Computed values

## WGeSi (I4mm, tetragonal)
DFT-LDA results
ΔHf: -0.2 eV atom⁻¹